We ran r²SCAN on a film, in (100) orientation, of Mn2Ga5 (about 9 Å thick, with Sn for the outermost Ga) and found that its density of states within about 0.2 eV of the Fermi level is 0.423 states/eV per atom, its spin polarisation near the Fermi level is -20.73 % and its largest spin moment on one atom is 3.872 μB. We ran r²SCAN on La5Ag2Sn (space group I4/mcm) and found that its lattice constant a is 8.564 Å and its lattice constant c is 13.67 Å. We ran PET-MAD-S 1.6 (machine-learned potential) on the (001) facet of Tl2HgBr4 (space group C2/m) (14.8 Å film) and found that its surface energy is 0.08 J/m². We ran DD-RSH-CAM on NaSrLaBr6 (space group P3) and found that its theoretical widest gap near the Fermi level is 6.457 eV and its theoretical gap between filled and empty levels is 6.457 eV. We ran r2SCAN+rVV10 on the (11-20) facet of PbMn2Cl6 (space group P-31m) (6.4 Å film) and found that its magnetic moment is 1.11 μB per atom. When Zr5Ti3O4 (space group Cm) is calculated with SevenNet-l3i5 (machine-learned potential), the bulk modulus is 192 GPa. When the (100) facet of RhAg2F8 (space group C2/m) (9.6 Å film) is calculated with r²SCAN, the magnetic moment is 0.22 μB per atom. When the (001) facet of calcium hexafluorotitanate (space group Fm-3m) (4.1 Å film) is calculated with LDA, the electron affinity is 4.26 eV. We ran SevenNet-0+D3(BJ) (machine-learned potential) on a freestanding sheet of ZrS2Br2 (space group C2/m) (2 layers) and found that its cleavage energy is 0.27 J/m². When an Ag atom occupying an Ir lattice site (Ag(Ir)) in IrIn6 (space group P4/mmm) (1 in 4) is calculated with MACE-MPA-0 (machine-learned potential), the substitution energy is 0.54 eV. When the (110) surface of Fe6CoPt2Ni (space group P4mm) (3.8 Å film) is calculated with GGA-PBEsol, the work function is 4.95 eV. When an Y atom occupying a Ca lattice site (Y(Ca)) (next to 6 Ca and 8 Pd) in Ca3LaPd4 (space group P4/mmm) (1 in 12) is calculated with r2SCAN+SOC (remark: doubtful: it includes the strain energy of another functional's geometry), the substitution energy is -0.63 eV.